[DFT-r2SCAN] triclinic Sc17TaMo2TcO36 (P1): compression modulus = 183 GPa
[r2SCAN+rVV10] K9Ga25As20 (P-43m): compression modulus = 56 GPa